Calculated properties

Crystal	Space group	System	experiment	Functional	Heat of formation [eV/atom]
double perovskite Nd2CoMnO6	-	-	-	HSE06	-2.65
V(AsO3)(O2)	Cc	-	-	r2SCANh	-1.51
NaAl5P4Te2	I-4m2	-	-	r²SCAN	-0.73
Ti2VMoTe5	P21/m	-	-	r2SCAN+rVV10	-0.57
Cd8O7Te	Fm-3m	-	-	r²SCAN	-0.93
TaNbSi2N6	Pmc21	-	-	r²SCAN	-1.14
vanadium pentoxide	P4/nmm	-	V2O5 (Pmmn): formation enthalpy -1558 kJ/mol (298 K)	r2SCAN+rVV10	-2.50
TaCo2B4	Immm	-	-	r²SCAN	-0.48
rock-salt BaSe	Fm-3m	no spin	BaSe (cubic, Fm-3m): formation enthalpy -364 kJ/mol	r²SCAN	-2.39
TiIn2Sn	Cmce	-	-	r²SCAN	0.01
Ga5Hf6N10	P3m1	-	-	r²SCAN	-1.29
quaternary Heusler MnFeCoGe	-	-	-	r²SCAN	-0.08
TiGeSb2S6	P6322	no spin	-	optB86b-vdW	-0.44
BiAl2O5	Pmc21	-	-	r2SCAN+rVV10	-2.48
MoZn5	Cmmm	-	-	r²SCAN	0.00
Ag5PO4	I-42m	-	-	r2SCAN+rVV10	-0.88
Cu2TaO3	P2/c	-	-	r²SCAN	-1.89
YbSiBr6	P-1	-	-	r2SCAN+rVV10	-1.40
CaRuSb2Te6	P2/m	-	-	r²SCAN	-0.48
Ta6Mo12Ga5AlB24	Pmmm	-	-	r²SCAN	-0.51
V2Mn2Fe2GeSi4	Ibam	-	-	r²SCAN	-0.33
Ag2ZnCoS3	C2	-	-	r2SCAN+rVV10	-0.35
CaTiSe2	R-3m	-	-	r²SCAN	-1.70
CrRu2Rh2	R-3m	-	-	r²SCAN	-0.03
cadmium germanium nitride	I-42d	-	-	r2SCAN+rVV10	-0.16
BaZrNbSe5	P1	-	-	r²SCAN	-1.49
BaPtAs2O5	Pnma	-	-	r²SCAN	-1.74
Ca3LaMnBi5	P21/m	-	-	r²SCAN	-0.81
Co3In	Pm-3m	-	-	r²SCAN	0.21
ZrTiGe2N5	P-6m2	-	-	r²SCAN	-0.77
WNiSi	Pnma	-	-	r²SCAN	-0.35
BeB4O6(OH)2	P21	-	-	r²SCAN	-2.31